DFT results

crystal & space group & case & functional & computed band gap [eV] \\
\hline
MgSc$_{3}$O & Pm$\bar{3}$m & applied [110]–[001] shear of +4.5% & r2SCAN-L & 0.00 \\
Be$_{2}$C$_{3}$ & Pnnm & +2.4% [010] uniaxial strain & r²SCAN & 1.23 \\